r²SCAN run on hexagonal CoMnS2 (space group P63mc, no. 186) finished: formation energy = -0.79 eV/atom
r²SCAN+D3 run on monoclinic Na3Bi3O8 (space group Pm, no. 6) finished: formation energy = -1.38 eV/atom
r²SCAN run on orthorhombic Y-124 (Ba2YCu4O8) (space group Cmmm, no. 65) finished: formation energy = -1.90 eV/atom
GGA-PBE run on orthorhombic Ba2YInSe2S3 (space group Cmc21, no. 36) finished: formation energy = -1.72 eV/atom